First-principles data

| Compound | Case | Functional | Remark | Initial-state contribution to the Zn 1s binding energy shift from the average over Zn atoms in the defect-free film [eV] | Initial-state Zn 1s core-level binding energy shift relative to the same atom in the defect-free structure [eV] |
|---|---|---|---|---|---|
| InGaZnO₄ quenched into the amorphous state at 3 K ps⁻¹ | Zn atom (with a share of the trapped electrons; neighbours O at 1.96, 2.21 and 2.31 Å; nearest metal Zn at 2.53 Å; 1.57 Å from the defect) at an O vacancy holding one H (charge -1; as H on metal; the missing O was bonded to 2 Ga and 2 Zn; nearest metals Zn at 1.3 Å, Zn at 1.6 Å, Ga at 2.3 Å, In at 2.8 Å and Ga at 3.2 Å) | r²SCAN | not checked against measurements; a learned potential made the glass; it may ionize in a larger cell; metals trap two of the electrons, and in HSE06 such forms are almost never as stable as charge +1; without the cell's charged background, about 0.2 eV higher per unit of positive charge; with the core hole its sign may differ | 0.47 | 0.23 |